Computed values

According to DFT (r2SCAN), Nd3ZnAlO7 (space group P63) has a volume per atom of 13.2 Å³ per atom.
According to DFT (r2SCAN), the trigonal PdAu2(0001) surface (space group P-3m1, No. 164) has a surface energy γ of 0.90 J m⁻².
At the DFT (r2SCAN) level, LaTh2Ru3 (space group Pmmn) shows an E_form of -0.40 eV/atom.
At the DFT (r2SCAN) level, cubic Pd3Be16Zn5 (space group P-43m, No. 215) shows a magnetization M of 0.00 μB per atom.
According to r2SCAN+U+rVV10, orthorhombic Ba4Cu3O6(O2) (space group Cmcm, No. 63) has a volume per atom of 16.3 Å³ per atom.
According to r2SCAN+rVV10, rhombohedral Nb2PdS4 (space group R-3m, No. 166) has a volume per atom of 17.6 Å³ per atom.
At the hybrid DFT (HSE06) level, rhombohedral NaHoO2 (space group R-3m, No. 166) (remark: 4f levels left out) shows a calculated E_g of 5.87 eV.
According to DFT (r2SCAN), the tetragonal GeO2(100) surface (space group I41/amd, No. 141) has a surface energy γ of 1.12 J m⁻².
According to r2SCAN+rVV10, tetragonal Ba2PdO2Cl2 (space group I4/mmm, No. 139) has a volume per atom of 20.4 Å³ per atom.
According to r2SCAN+rVV10, rhombohedral SeO3 (space group R-3, No. 148) has a bulk elastic modulus of 66 GPa.
According to hybrid DFT (HSE06), V2WMo2O12 (space group P21/c) has a calculated direct gap E_g^dir of 2.57 eV and a calculated fundamental gap including spin–orbit effects of 2.57 eV.
According to r2SCAN+rVV10, orthorhombic Sr2CaSn2O7 (space group Cmc21, No. 36) has a rigidity modulus of 67 GPa and an E-modulus of 173 GPa.
At the DFT (r2SCAN) level, trigonal MgAuGa2 (space group P-3m1, No. 164) shows a volume per atom of 19.2 Å³ per atom.
According to DFT (r2SCAN), a neutral Rh vacancy in GdRh3 (space group R-3m) (Rh-rich) has a formation energy E_f of 1.11 eV.
At the DFT (r2SCAN) level, D019 YAl3 (space group P63/mmc) shows a rigidity modulus of 45 GPa and an E-modulus of 112 GPa.
At the DFT (r2SCAN) level, orthorhombic Ta3Co3GaSb2 (space group Imm2, No. 44) shows a volumetric mass density of 11.47 g/cc, an E_compound − E_competing phases of 58 meV atom⁻¹, a crystal binding energy relative to isolated atoms of 5.38 eV/atom and a DOS at the Fermi level of 0.48 per eV per atom.